Formula	Symmetry	Functional	Remark	ΔH_f [eV atom⁻¹]	observed
Al4ZrGeS10	Amm2, No. 38	r2SCAN	-	-1.0	-
dinickel phosphide (Ni2P)	I4/mcm, No. 140	PBEsol	-	-0.3	Ni2P (P-62m): formation enthalpy -44 kcal/mol, or -0.636 eV/atom (298 K)
MgCdZn4Te6	P3m1, No. 156	SevenNet-l3i5 (machine-learned potential)	-	-0.5	-
In4NP2As	I-42m, No. 121	PBEsol	-	-0.1	-
YP	Pm-3m	rMS-RPBEl	-	-1.1	YP (NaCl type, Fm-3m): formation enthalpy -73.7 kcal/mol, or -1.6 eV/atom
Zr3CuP	Cmcm, No. 63	HSE06	-	-0.7	-
RbLi2SbCl6	R-3	HSE06	doubtful: it includes the strain energy of another functional's geometry	-1.5	-
Si8H19AlCl2N2	P21	rVV10	-	-0.2	-
SrNi2P2	I4/mmm	HSE06	-	-0.8	-
Nb3V3RhGa	R3	PBEsol	-	-0.2	-
Rb2SiSb2	Ibam, No. 72	HSE06	-	-0.4	-
Mg2Cd2S3Se	R3m, No. 160	PBEsol	-	-1.0	-
Rh3Ag2Cu2	I4mm, No. 107	r2SCAN	-	0.1	-
Ru4SiGe	Pmn21, No. 31	HSE06	-	-0.4	-
HgCu7	Fm-3m, No. 225	PBEsol	-	0.1	-
CdAg3	Pm-3m, No. 221	SOGGA	-	-0.1	-
Y2Ni2Si	Immm	mBEEF	doubtful: it includes the strain energy of another functional's geometry	-0.6	-
B4PAsSb2	Amm2	r2SCAN	-	0.1	-
Cs2AuBi	Cmcm, No. 63	r2SCAN	-	-0.6	-
Na2BaBe2F8	R-3m	PBEsol	-	-3.2	-
Fe2NiSn	P4/mmm	RPA@PBEsol	doubtful: it includes the strain energy of another functional's geometry	-0.1	-
NiIrGe2	P21/m, No. 11	PBEsol	-	-0.2	-
Ba4PtP	P2/m, No. 10	HSE06	doubtful: it includes the strain energy of another functional's geometry	-0.8	-
VMoCu14	Imm2	r2SCAN+rVV10	doubtful: it includes the strain energy of another functional's geometry	0.2	-